Within rev-vdW-DF2//r²SCAN+rVV10, the reaction N-H* + SiH3(NiPr2) → N-SiH3* + HNiPr2 (first ligand exchange) on Si(100)-2×1 surface with one NH2 and one H per dimer and all NH2 groups aligned on one side of the row (cell area 1.18 nm²) (remark: r2SCAN+rVV10 missed its lab check on barriers) is found to have an activation energy from the adsorbed state of 0.74 eV, an ETS relative to the separated reactants of 0.30 eV, a reverse activation energy relative to the adsorbed products of 1.16 eV and an overall kinetic barrier (largest E_later − E_earlier over all pairs of states, counting desorption) of 0.74 eV.
The ligand transfer F* + B(CH3)3 → CH3* + BF(CH3)2, which hands CH3 to a top Zr atom (originally bonded to 6 F) on β-phase ZrF4(100) (1.54 nm² supercell) was studied in HSE06-D3(BJ)//r²SCAN+rVV10 (remark: r2SCAN+rVV10 missed its lab check on barriers; a lower path may exist), where its activation energy from the adsorbed state equals 0.52 eV, its TS energy relative to separated reactants equals 0.21 eV, its reverse activation energy from the adsorbed products equals 0.23 eV and its overall barrier height with desorption, max(Ej − Ei) for state j after state i equals 1.02 eV.
The reaction O-H* + O-ZrCl3* → (O)2ZrCl2* + HCl (later ligand exchange; following O-H* + ZrCl4 → O-ZrCl3* + HCl; the grafted Zr is bonded to one O and one OH of the surface) on α-cristobalite SiO2(101) with 4.9 Q3 silanols (single Si-OH) per nm² (1.63 nm² supercell) was studied in ωB97M-V//r²SCAN+rVV10 with a CCSD(T) cluster correction (remark: r2SCAN+rVV10 missed its lab check on barriers), where its activation energy Ea equals 0.76 eV, its reverse activation energy from the adsorbed products equals 0.24 eV and its overall kinetic barrier for reaction and desorption (largest cumulative climb between any state and a later one) equals 0.76 eV.
The reaction Al(CH3)3(g) → Al(CH3)2* + CH3* (dissociative adsorption; Al(CH3)2 goes to the N rest atom and CH3 to the Al adatom) at an adatom and the nearest rest atom (bare Al and bare N) on clean Al-adatom AlN(000-1)-(2×2) surface (1.00 nm² supercell) was studied in HSE06-D3(BJ)//r²SCAN+rVV10 (remark: r2SCAN+rVV10 missed its lab check on barriers), where its activation energy from the adsorbed state equals 0.06 eV and its transition state energy with respect to the isolated reactants equals -3.83 eV.
The reaction Bi(CH3)3(g) → Bi(CH3)2* + CH3* (dissociative adsorption; Bi(CH3)2 goes to the In atom and CH3 to the P atom) at the two atoms of one dimer (bare In and bare P) on clean mixed-dimer InP(001)-2×4 (cell area 2.77 nm²) was studied in r²SCAN+rVV10 (remark: this method missed its lab check on barriers), where its activation energy from the adsorbed state equals 2.12 eV, its ETS relative to the separated reactants equals 1.51 eV and its activation barrier for the reverse reaction equals 2.84 eV.
The reaction O-H* + MoO2Cl2 → O-MoO2Cl* + HCl (first ligand exchange) on hydroxylated wurtzite ZnO(10-10), with 3.0 terminal OH, 3.0 bridging OH and 3.0 H2O per nm² (cell area 1.34 nm²) was studied in rev-vdW-DF2//r²SCAN+rVV10 (remark: r2SCAN+rVV10 missed its lab check on barriers; other bonds change too), where its activation energy from the adsorbed state equals 0.60 eV, its ETS relative to the separated reactants equals -0.45 eV, its reverse barrier (from the adsorbed state) equals 0.55 eV and its overall kinetic barrier (largest E_later − E_earlier over all pairs of states, counting desorption) equals 0.71 eV.
The reaction SiH2Cl* + H* → SiH2* + HCl(g) (elimination from an adsorbed fragment; the group's Cl leaves with the other site's H, and its Si atom bonds to that site) at an atom of a step's edge and a top atom bonded to it (Si-SiH2Cl and C-H) on otherwise hydrogen-covered (000-1) face of 4H-SiC with bilayer steps (2.62 nm² supercell) was studied in HSE06-D3(BJ)//r²SCAN+rVV10 (remark: not checked against measurements), where its activation energy Ea equals 2.88 eV, its reverse activation energy from the adsorbed products equals 0.15 eV and its overall kinetic barrier for reaction and desorption (largest cumulative climb between any state and a later one) equals 3.08 eV.
The reaction Ge-Se + H2 → Ge-H + H-Se of one molecule with one Ge-Se bond in amorphous GeSe (at one 2.52 Å bond picked as typical, with the attacked Ge bonded to 3 Se, and the leaving Se to 2 Ge at an angle of 109° to the bond) was studied in PBE0-D3(BJ) on r²SCAN+rVV10 geometries (remark: barely checked against measurements; a learned potential made the glass; probably about 0.2 eV too low, to judge by coupled cluster on molecules; the attacked bond doesn't fully break), where its activation energy relative to the molecule's lowest-energy state next to the bond equals 1.48 eV.
The etch step (*Ge)Si(OH)3 + HCl(g) → *GeH + SiCl(OH)3(g) (HCl breaking the last Si-Ge back bond) on hydrogen-terminated germanium (111) with one Ge-H bond per top-layer atom (cell area 1.25 nm²) was studied in RPBE//r²SCAN+rVV10 (remark: r2SCAN+rVV10 missed its lab check on barriers), where its activation energy from the adsorbed state equals 1.37 eV, its barrier height relative to the separated reactants equals 1.31 eV and its reverse activation energy relative to the adsorbed products equals 2.00 eV.
Within r²SCAN+rVV10, the reaction O-H* + SiH2(NEt2)2 → O-SiH2(NEt2)* + HNEt2 (first ligand exchange) on monoclinic HfO2(-111) ALD starting surface with 2.3 terminal hydroxyls and 2.3 bridging hydroxyls (OH) per nm² (1.31 nm² supercell) (remark: this method missed its lab check on barriers; a barrierless path may exist; a higher saddle may lie on the way; a lower path may exist; the reference surface relaxed to a lower form) is found to have an activation energy from the adsorbed state of 0.40 eV and a transition state energy with respect to the isolated reactants of -0.91 eV.
The reaction O-AlMeCl* + H2O2 → O-AlCl(OMe)* + H2O (oxidant's insertion; following O-H* + AlMe2Cl → O-AlMeCl* + CH4; the grafted Al is bonded to one O and two OH of the surface) on α-Al2O3(0001) hydroxylated to 15.3 bridging OH/nm² (cell area 1.37 nm²) was studied in HSE06-D3(BJ)//r²SCAN+rVV10 (remark: not checked against measurements; a structure isn't fully relaxed), where its activation energy from the adsorbed state equals 0.94 eV, its ETS relative to the separated reactants equals 0.25 eV and its reverse activation energy relative to the adsorbed products equals 4.99 eV.
The ligand transfer O* + Hacac → O-H* + acac*, which hands acac to a top La atom (originally bonded to 6 O) on clean h-La2O3(0001) (1.20 nm² supercell) was studied in RPBE//r²SCAN+rVV10 (remark: not checked against measurements), where its activation energy from the adsorbed state equals 0.05 eV, its TS energy relative to separated reactants equals 0.22 eV, its activation energy of the reverse reaction equals 0.35 eV and its Ea,overall (largest rise from any state to a later one) equals 0.22 eV.
Within HSE06-D3(BJ)//r²SCAN+rVV10, the reaction AsH2C(CH3)3(g) → AsHC(CH3)3* + H* (dissociative adsorption) at the two atoms of one dimer (bare As and bare As) on clean GaAs(001)-β2(2×4) (the dimer is a top one, 2.55 nm² cell) (remark: r2SCAN+rVV10 missed its lab check on barriers; a higher saddle may lie on the way; the adsorbed state is at another site) is found to have an activation energy from the adsorbed state of 2.99 eV.
The reaction S-S + H2O → S-OH + H-S of one molecule with one S-S bond in vitreous GeS2 (at the bond with the lowest TS energy found) was studied in r²SCAN on r²SCAN+rVV10 geometries (remark: barely checked against measurements; a learned potential made the glass; probably about 0.2 eV too low, to judge by coupled cluster on molecules), where its activation energy relative to the molecule's lowest-energy state next to the bond equals 2.15 eV.
The etch step (*N)2(*NH)Si(CF3) + HF(g) → (*N)2SiF(CF3) + *NH2 (HF breaking the Si-N back bond (to *NH)) on β-Si3N4(0001) surface with 6.0 NH2 groups and 6.0 NH groups per nm² (cell area 1.50 nm²) was studied in r²SCAN+rVV10 (remark: this method missed its lab check on barriers; a higher saddle may lie on the way; the path runs on past a lower adduct), where its activation energy from the adsorbed state equals 2.05 eV.
The reaction H2S → SH* + H* (dissociative adsorption) on bare WO3(001) in the monoclinic phase (1.08 nm² supercell) was studied in r²SCAN+rVV10 (remark: this method missed its lab check on barriers), where its activation energy from the adsorbed state equals 0.95 eV, its transition state energy with respect to the isolated reactants equals 0.07 eV, its activation energy of the reverse reaction equals 0.01 eV and its Ea,overall (largest energy increase from any state to a later one) equals 0.95 eV.
Within RPBE//r²SCAN+rVV10, the ligand transfer F* + GeCl4 → Cl* + GeFCl3, which hands Cl to a top Mg atom (originally bonded to 5 F) on MgF2 surface with (110) orientation (1.58 nm² supercell) (remark: r2SCAN+rVV10 missed its lab check on barriers; the saddle covers only part of the step) is found to have an activation energy from the adsorbed state of 0.59 eV and a TS energy relative to separated reactants of 0.80 eV.
Within RPBE//r²SCAN+rVV10, the reaction CH3* + H* → CH4(g) (recombinative desorption) at the two atoms of one dimer (Ge-CH3 and Sn-H) on otherwise unpassivated Ge(001)-(2×1) (2.56 nm² supercell) (remark: r2SCAN+rVV10 missed its lab check on barriers; the surface rearranged as it relaxed) is found to have an activation energy Ea of 1.59 eV and a reverse activation energy from the adsorbed products of 1.67 eV.
The reaction AsH2C(CH3)3(g) → AsHC(CH3)3* + H* (dissociative adsorption; AsHC(CH3)3 goes to the In atom and H to the As atom) at two bonded surface atoms (bare In and bare As) on clean InAs (110) (1.57 nm² supercell) was studied in rev-vdW-DF2//r²SCAN+rVV10 (remark: r2SCAN+rVV10 missed its lab check on barriers), where its activation energy from the adsorbed state equals 1.17 eV, its transition state energy with respect to the isolated reactants equals 0.41 eV and its activation energy of the reverse reaction equals 1.07 eV.
Within rev-vdW-DF2//r²SCAN+rVV10, the reaction H2(g) + Cl* → H* + HCl(g) (exchange with a surface group; the molecule's H atom bonds to the surface group's Cl atom, and the rest of the molecule stays on the surface) at a surface Ga atom on otherwise clean GaP(001) with the 2×4 mixed-dimer reconstruction (an adjacent P capped with H, A_cell = 2.36 nm²) (remark: not checked against measurements) is found to have an activation energy from the adsorbed state of 1.16 eV, an ETS relative to the separated reactants of 1.11 eV and a reverse reaction barrier, measured from an intermediate of 0.27 eV.
Within RPBE//r²SCAN+rVV10, the ligand transfer F* + Hacac → acac* + HF, which hands acac to a top Ca atom (originally bonded to 7 F) on CaF2 surface with (111) orientation (1.52 nm² supercell) (remark: r2SCAN+rVV10 missed its lab check on barriers; a lower path may exist) is found to have an activation energy from the adsorbed state of 0.80 eV, a TS energy relative to separated reactants of 0.96 eV, a reverse activation energy from the adsorbed products of -0.01 eV and an overall barrier height with desorption, max(Ej − Ei) for state j after state i of 1.27 eV.
The ligand transfer F* + AlH(CH3)2 → H* + AlF(CH3)2, which hands H to a top In atom (originally bonded to 3 O and 3 F) on F-covered bixbyite In2O3(111) with 3.4 F atoms per nm² (1.78 nm² supercell) was studied in rev-vdW-DF2//r²SCAN+rVV10 (remark: r2SCAN+rVV10 missed its lab check on barriers; a higher saddle may lie on the way; a lower path may exist; the barrier may be largely the molecule's release from another site; the reagent may bind far more strongly at the surface's O), where its activation energy from the adsorbed state equals 1.05 eV and its overall barrier height with desorption, max(Ej − Ei) for state j after state i equals 1.70 eV.
Within HSE06-D3(BJ)//r²SCAN+rVV10, the reaction Zn(C2H5)2(g) → ZnC2H5* + C2H5* (dissociative adsorption; ZnC2H5 goes to the Sb atom and C2H5 to the In atom) at two bonded surface atoms (bare In and bare Sb) on clean InSb(110) (1.80 nm² cell) (remark: r2SCAN+rVV10 missed its lab check on barriers) is found to have an activation energy from the adsorbed state of 0.52 eV, a transition state energy with respect to the isolated reactants of -0.57 eV, an activation energy of the reverse reaction of 0.72 eV and an Ea,overall (largest energy increase from any state to a later one) of 0.52 eV.
The reaction Si-O + HBr → Si-Br + H-O of one molecule with one Si-O bond in amorphous Si4O5N2 (at the bond with the lowest transition state found) was studied in PBE0-D3(BJ) on r²SCAN+rVV10 geometries (remark: barely checked against measurements; a learned potential made the glass; probably about 0.2 eV too low, to judge by coupled cluster on molecules), where its activation energy relative to the molecule's lowest-energy state next to the bond equals 0.36 eV.